DFT results

Calculations on Cl6 Cu1 K1 Mn1 (space group C2) with r2SCAN+U+rVV10 yield a K 3p PDOS per atom integrated over occupied states of 6.0, a band center ε_3p − E<sub>VBM</sub> of occupied K states of -11.55 eV, a Cu 3d PDOS per atom integrated over occupied states of 9.3, a band center ε_3d − E<sub>VBM</sub> of occupied Cu states of -3.33 eV, a Mn 3d PDOS per atom integrated over occupied states of 5.1 and a band center ε_3d − E<sub>VBM</sub> of occupied Mn states of -3.52 eV. With r2SCAN+rVV10, we obtain for KHC<sub>5</sub>O<sub>4</sub>S<sub>2</sub> (space group P2<sub>1</sub>/c) an E_above_hull of 195 meV per atom, a crystal binding energy relative to isolated atoms of 5.30 eV/atom and a density ρ of 1.99 g/cc.